Calculated properties

Calculations on the etch step (*As)2(*AsF)GaF → the surface without it + GaF(g) (GaF leaving; once the site has reacted with 1 F2) on clean (110) facet of GaAs (1.35 nm² supercell) with r²SCAN+rVV10 yield a zero-point energy correction to ΔE<sub>rxn</sub>, products separated of -0.06 eV.